Calculated properties

crystal	symmetry	case	method	result
gold indium antimonide (Au2InSb)	P-1, No. 2	-	r²SCAN	average volume per atom 22 A^3/atom
iron scandium oxide (Fe2ScO)	I41/amd, No. 141	with the lattice vectors of Fe2InO	GGA-PBEsol	mean nearest-neighbor separation 2.112 Å; mean distance between the scandium site and the 20 closest atoms 3.304 Å